Simulation summary

the reaction Ti(CH3CH(CH3)O)3(NH3)* → Ti(CH3CH(CH3)O)3(NH2)* + H* on N/Ti-terminated TiN(100) | optB88-vdW//rev-vdW-DF2 (remark: the same calculation in rev-vdW-DF2 missed its lab check) | activation energy (E$_{a}$) relative to the adsorbed reactant state: 0.66 eV
the product complex of the gas-phase protolysis Hf(CH3O)4 + HCl → Hf(CH3O)3Cl + CH3OH, singlet | PW6B95-D3(BJ)//ωB97X-D3(BJ) (remark: not checked against measurements) | enthalpy minus the summed enthalpies of the isolated reactants, all at 298 K: -89.3 kJ mol⁻¹
dysprosium-doped ZrO$_{2}$, antipolar orthorhombic phase (Pbca), 18.8% of cation sites doped, 4.69% of oxygen sites vacant as compensation, no applied stress, one SQS realization with cell contents Zr$_{26}$Dy$_{6}$O$_{61}$ | r2SCAN+rVV10 (remark: the antipolar phase is strongly distorted; a more distorted form of the stress-free antipolar phase is lower) | crystal volume per cation-sublattice site: 34.64 Å³
CO on bare tetragonal rutile TiO$_{2}$(110), 0.87 intact molecules per nm² | r2SCAN+rVV10 | shortest bond from adsorbate C to surface Ti: 2.41 Å | largest change in C-O bond length on adsorption: -0.006 Å
hydroxylated monoclinic ZrO2(-111), with 4.5 bridging OH per nm², carrying the product of O-H* + RuCp2 → O-Ru(C5H5)* + CpH, reaction Ru(C5H5)* + H2 → RuH(C5H5)* + H* (with that H on an atom that held the fragment), A = 1.33 nm² per cell | r2SCAN+rVV10 (remark: the precursor's own reaction is doubtful) | r(H–O) for the bond formed, product structure: 0.96 Å | r(Ru–H) for the bond formed, product structure: 1.70 Å
amorphous Si$_{3}$N$_{4}$ with surface densities of 4.3 NH$_{2}$ and 4.3 NH per nm², reaction Mo(CO)6 → Mo(CO)5* + CO at a full inhibitor layer of benzotriazole (bound by benzotriazole + NH2* → C6H4N3* + NH3; 3.4 per nm²), less one molecule per cell,, A = 1.16 nm² per cell | HSE06-D3(BJ)//r2SCAN+rVV10 (remark: not checked against measurements; its edge-sharing tetrahedra may be unusually reactive; one patch of a glass that a learned potential made; the slab has a lower form) | transition-state level, with the zero of energy at the separated reactants: 0.90 eV | activation barrier from the adsorbed state: 1.64 eV | ΔE$_{TS}$, inhibited minus uninhibited surface, each at its best site: 0.41 eV | energy of the adsorbed products relative to the separated reactants: 0.54 eV | reaction energy from the separated reactants to the separated products: 0.16 eV
magnesium oxide (MgO) [Fm-3m], magnesium–oxygen divacancy (VMg–VO), charge -1, spin 1/2, about C4v symmetry, nucleus: Mg with 5 O at 2.04 to 2.09 Å, with the most spin | DD-PBE0 on HSE06 geometries | ²⁵Mg nuclear quadrupole coupling constant: 4.39 MHz | net spin within the atom's Voronoi cell: 0.179 electrons
amorphous In2O3, In atom (with a share of the trapped electrons; neighbours O at 2.05, 2.20, 2.30 and 2.50 Å; nearest metal In at 2.90 Å; 3.86 Å from the defect) at interstitial H (charge -1; as a hydroxyl; nearest metals In at 2.7 Å, In at 2.9 Å, In at 2.9 Å, In at 3.0 Å and In at 3.2 Å) | r2SCAN (remark: such values missed their lab check, which had only other elements; a learned potential made the glass; the structure isn't a minimum in HSE06; it may ionize in a larger cell; metals trap two of the electrons, and in HSE06 such forms are almost never as stable as charge +1; includes a lasting rearrangement of the glass) | quadrupole coupling constant C_Q of ¹¹⁵In: -340 MHz | EFG asymmetry parameter η: 0.33
4H-silicon carbide, Cd-for-Si substitution (CdSi), substitution at the 2b Wyckoff site, 4-fold coordinated by carbon, mean distance 1.89 Å, chemical potentials set to those of the pure elements | HSE06 (remark: not checked against measurements) | defect formation energy at mid-gap: 5.85 eV | most stable charge state with the Fermi level at midgap: -2 e | formation energy (charge +1, Fermi level at VBM): 6.15 eV | formation energy (charge 0, Fermi level at VBM): 6.65 eV | formation energy (charge -1, Fermi level at VBM): 7.58 eV | formation energy (charge -2, Fermi level at VBM): 8.98 eV
a-InGaZnO$_{4}$ at a low density of 4.75 g/cm³, O atom (bonded to 1 Ga and 2 Zn; 3.13 Å from the defect) at interstitial H (charge -1; as H on metal; nearest metals Zn at 1.6 Å, Zn at 1.7 Å, Ga at 3.7 Å, In at 3.8 Å and Zn at 3.9 Å) | r2SCAN (remark: such values missed their lab check; a learned potential made the glass; usually not the lowest form at this charge; includes a lasting rearrangement of the glass) | ¹⁷O quadrupolar coupling constant C_Q: 5.10 MHz | EFG asymmetry parameter η: 0.35
BMe3 adsorbed on Si(100)-(2×1), with one OH and one H on each dimer, and every OH on the same side of the row, 0.85 intact molecules per nm² | r2SCAN+rVV10 | energy cost of deforming the surface to its adsorbed geometry: 0.12 eV | deformation energy of the adsorbate: 0.53 eV | ΔE$_{int}$ of the deformed adsorbate and slab: -1.16 eV | nonlocal dispersion contribution to the adsorption energy: -0.31 eV
KIn$_{4}$ [I4/mmm], r2SCAN-optimized geometry | r2SCAN | ρλ along the a axis at constant λ: 17.7 ×10⁻¹⁶ Ω m² | c-axis ρ₀λ figure of merit in the constant-mean-free-path approximation: 61.5 ×10⁻¹⁶ Ω m² | constant-mean-free-path ρλ (harmonic mean over the three principal axes): 23.2 ×10⁻¹⁶ Ω m²